Simulation summary

- m-HfO2(-111) fluorinated to 18.3 F per nm², reaction HfH4* → Hf vacancy + HfH4(g) at a top Hf atom (originally bonded to 6 F; already out on the surface, 6.3 Å from its lattice site), rebuilt surface geometry, in-plane cell area 1.31 nm²: r2SCAN+rVV10 (remark: not checked against measurements; the last uptake includes an O atom's return to its site; the surface has many rebuilt forms, and lower ones may exist; the surface is metastable, as it has a lower form) E_des(etch product) 4.05 eV